Simulation summary

According to r2SCAN+D3(BJ)-ATM, Sr4Te3 [R-3m] (-2.4% uniaxial strain along [1-100]) has a calculated electronic band gap of 0.00 eV.